{"formula": "W3C", "sg": "Pnma", "xc": "r²SCAN+rVV10", "formation energy per atom [eV per atom]": 0.16}
{"formula": "La2Cu2Se5", "sg": "#84", "xc": "DFT-HSE06", "formation energy per atom [eV per atom]": -1.24}